First-principles data

Q: What does HSE give for ScIn6GaN8 in Pm?
A: The calculated width of the largest electronic gap close to EF is 1.298 eV and the calculated HOMO-LUMO energy gap ΔEHL is 1.298 eV.

Task: estimate the GGA-PBEsol result for Hf2TaAu in No. 123.
Answer: heat of formation -0.26 eV/atom

Task: estimate the HSE result for a copper atom occupying a silver lattice site (Cu_Ag) in AuAg2Sn in No. 123 (site fraction 1/16).
Answer: average DOS within approximately ±0.4 eV of the Fermi level 0.257 states/eV per atom

Q: What does HSEsol give for Eu2PBr in No. 166?
A: The net magnetic moment μ is 3.50 μ_B/atom.

Task: estimate the r²SCAN result for the (101) face of FePt2 in No. 139 (thickness t = 13.2 Å).
Answer: average DOS within approximately ±0.2 eV of the Fermi level 0.590 states/eV per atom, spin polarization around the Fermi energy -38.27 % and maximum site-projected spin moment 3.430 Bohr magnetons

Task: estimate the EAM (force field) result for AuCu3Al2 in I41/amd.
Answer: B0 110 GPa

Q: What does r2SCAN+rVV10 give for the (001) surface of YCo4Sn6 in I-42m (9.3 Å film)?
A: The average DOS within approximately ±0.2 eV of the Fermi level is 0.649 states/eV per atom.

Task: estimate the mBEEF result for Cl substituting for O (2-fold site) in KLiSO4 in P63 (1 in 24) (remark: doubtful: it includes the strain energy of another functional's geometry).
Answer: substitution energy 3.45 eV